Calculated properties

| compound | space group | method | stiffness matrix element C33 [GPa] | stiffness matrix element C44 [GPa] | Poisson's ratio from the Hill-averaged bulk and shear moduli |
|---|---|---|---|---|---|
| SnWS<sub>3</sub>Se | P3m1 | rVV10 | 44.74 | 10.83 | 0.263 |